Computed values

Ge2 Hf1 N4 in Cc, monoclinic by LDA => calculated band gap 1.39 eV
Se2 Sn1 Zn1 in R-3m, rhombohedral by B3LYP (remark: doubtful: the step to a band edge, which was taken from another method's bands, may not hold here) => calculated band gap 0.98 eV
Li2SrSnS4 in I-42m, at 2 GPa by HSE06@PBE => calculated band gap 3.58 eV [experiment: Li2SrSnS4 (tetragonal, I-42m) at ambient pressure: band gap 3.1 eV]
lithium orthomolybdate in Fd-3m, cubic by r2SCAN => calculated band gap 4.26 eV